- BaSrPtO3 (space group C2/m): DFT (r2SCAN) average nearest-neighbor distance around Sr (CN = 7) 2.621 angstrom
- BaSrC2O6 (space group P21/m): hybrid DFT (HSE06) average nearest-neighbor distance around Sr (CN = 7) 2.537 angstrom